Simulation summary

Compound  Space group  Theory  Result
Sc4FeSe  Pnma  r2SCAN  average QTAIM atomic volume of Sc 14.0 Å^3; average QTAIM atomic volume of Fe 34.9 Å^3; average QTAIM atomic volume of Se 31.4 Å^3
Ni25Ge9  P-3  r2SCAN  average QTAIM atomic volume of Ni 10.9 Å^3; average QTAIM atomic volume of Ge 12.5 Å^3
C10H24ClGaN2O2  P-1  r2SCAN+rVV10  average QTAIM atomic volume of N 8.7 Å^3; average QTAIM atomic volume of H 6.8 Å^3; average QTAIM atomic volume of Ga 8.7 Å^3; average QTAIM atomic volume of C 8.3 Å^3; average QTAIM atomic volume of O 14.5 Å^3; average QTAIM atomic volume of Cl 31.9 Å^3
La5ScIn6  Immm  r2SCAN  average QTAIM atomic volume of La 26.1 Å^3; average QTAIM atomic volume of Sc 14.7 Å^3; average QTAIM atomic volume of In 34.5 Å^3
Pr3Pt3Sb4  I-43d  r2SCAN  average QTAIM atomic volume of Pr 20.4 Å^3; average QTAIM atomic volume of Pt 24.8 Å^3; average QTAIM atomic volume of Sb 28.4 Å^3
Sc2Al  P6_3/mmc  r2SCAN  average QTAIM atomic volume of Sc 14.1 Å^3; average QTAIM atomic volume of Al 35.7 Å^3
Ni2AuAl3  P4/mmm  r2SCAN  average QTAIM atomic volume of Ni 18.3 Å^3; average QTAIM atomic volume of Au 22.9 Å^3; average QTAIM atomic volume of Al 6.5 Å^3
La4Mg3Ir2  P2/m  r2SCAN  average QTAIM atomic volume of La 27.4 Å^3; average QTAIM atomic volume of Mg 25.4 Å^3; average QTAIM atomic volume of Ir 33.4 Å^3
Sr2CuP2  C2/m  r2SCAN  average QTAIM atomic volume of Sr 19.2 Å^3; average QTAIM atomic volume of Cu 17.3 Å^3; average QTAIM atomic volume of P 29.6 Å^3
Ca2Ni7P4  Pmn2_1  r2SCAN  average QTAIM atomic volume of Ca 11.9 Å^3; average QTAIM atomic volume of Ni 11.9 Å^3; average QTAIM atomic volume of P 16.2 Å^3
SrPd4Zn6  P-6m2  r2SCAN  average QTAIM atomic volume of Sr 18.3 Å^3; average QTAIM atomic volume of Pd 20.4 Å^3; average QTAIM atomic volume of Zn 14.4 Å^3
CrTa2F12  P-1  r2SCAN+U+rVV10  average QTAIM atomic volume of Cr 10.4 Å^3; average QTAIM atomic volume of Ta 8.8 Å^3; average QTAIM atomic volume of F 14.6 Å^3
Zr8Pd3Zn  P4/mmm  r2SCAN  average QTAIM atomic volume of Zr 18.0 Å^3; average QTAIM atomic volume of Pd 23.5 Å^3; average QTAIM atomic volume of Zn 21.0 Å^3
ScHf2Fe4Si4  C2/m  r2SCAN  average QTAIM atomic volume of Sc 11.1 Å^3; average QTAIM atomic volume of Hf 13.2 Å^3; average QTAIM atomic volume of Fe 13.2 Å^3; average QTAIM atomic volume of Si 17.5 Å^3
epsilon-Ag2V4O11  -  r2SCAN  average QTAIM atomic volume of Ag 17.9 Å^3; average QTAIM atomic volume of V 6.6 Å^3; average QTAIM atomic volume of O 12.8 Å^3
La2Pd4AgAs3  P-4m2  r2SCAN  average QTAIM atomic volume of La 21.9 Å^3; average QTAIM atomic volume of Pd 19.1 Å^3; average QTAIM atomic volume of Ag 18.4 Å^3; average QTAIM atomic volume of As 20.0 Å^3
Tl2Y4Cu4S9  C2/m  r2SCAN  average QTAIM atomic volume of Tl 28.3 Å^3; average QTAIM atomic volume of Y 14.2 Å^3; average QTAIM atomic volume of Cu 13.5 Å^3; average QTAIM atomic volume of S 26.5 Å^3
CsRbGeSe3  C2/m  r2SCAN+rVV10  average QTAIM atomic volume of Cs 40.0 Å^3; average QTAIM atomic volume of Rb 29.4 Å^3; average QTAIM atomic volume of Ge 16.1 Å^3; average QTAIM atomic volume of Se 41.8 Å^3
TaSn2  I4/mcm  r2SCAN  average QTAIM atomic volume of Ta 17.4 Å^3; average QTAIM atomic volume of Sn 24.7 Å^3
Rb2CuCo3F12  P-1  r2SCAN+U  average QTAIM atomic volume of Rb 29.8 Å^3; average QTAIM atomic volume of Cu 8.7 Å^3; average QTAIM atomic volume of Co 7.8 Å^3; average QTAIM atomic volume of F 14.7 Å^3
TiFeSi2  Pbam  r2SCAN  average QTAIM atomic volume of Ti 9.8 Å^3; average QTAIM atomic volume of Fe 11.9 Å^3; average QTAIM atomic volume of Si 14.8 Å^3
Ti3SiN4  Pm-3m  r2SCAN  average QTAIM atomic volume of Ti 7.7 Å^3; average QTAIM atomic volume of Si 6.6 Å^3; average QTAIM atomic volume of N 11.5 Å^3
Ba2MgZn3  Cmcm  r2SCAN  average QTAIM atomic volume of Ba 33.1 Å^3; average QTAIM atomic volume of Mg 25.7 Å^3; average QTAIM atomic volume of Zn 28.0 Å^3
SrSn3I8  R-3m  r2SCAN+rVV10  average QTAIM atomic volume of Sr 20.1 Å^3; average QTAIM atomic volume of Sn 25.3 Å^3; average QTAIM atomic volume of I 50.5 Å^3
Sr2PbGe2  Cmmm  r2SCAN  average QTAIM atomic volume of Sr 21.0 Å^3; average QTAIM atomic volume of Pb 44.6 Å^3; average QTAIM atomic volume of Ge 29.4 Å^3
Sr2AgGa5  Cmcm  r2SCAN  average QTAIM atomic volume of Sr 19.3 Å^3; average QTAIM atomic volume of Ag 29.3 Å^3; average QTAIM atomic volume of Ga 22.2 Å^3
Y2AgZn4Al3  P-4m2  r2SCAN  average QTAIM atomic volume of Y 17.0 Å^3; average QTAIM atomic volume of Ag 22.3 Å^3; average QTAIM atomic volume of Zn 21.9 Å^3; average QTAIM atomic volume of Al 14.0 Å^3
Sr2AgPtO6  P2_1/c  r2SCAN  average QTAIM atomic volume of Ag 13.9 Å^3; average QTAIM atomic volume of Sr 15.8 Å^3; average QTAIM atomic volume of Pt 11.5 Å^3; average QTAIM atomic volume of O 12.8 Å^3
V3W  Cmcm  r2SCAN  average QTAIM atomic volume of V 11.8 Å^3; average QTAIM atomic volume of W 20.5 Å^3
Cu5Au4Al  P-1  r2SCAN  average QTAIM atomic volume of Cu 11.6 Å^3; average QTAIM atomic volume of Au 19.4 Å^3; average QTAIM atomic volume of Al 6.7 Å^3
Mn4Si5O15  P-1  r2SCAN+U  average QTAIM atomic volume of Mn 9.4 Å^3; average QTAIM atomic volume of Si 2.8 Å^3; average QTAIM atomic volume of O 15.0 Å^3
Sc2CoRh  P4/mmm  r2SCAN  average QTAIM atomic volume of Sc 10.4 Å^3; average QTAIM atomic volume of Co 19.7 Å^3; average QTAIM atomic volume of Rh 23.9 Å^3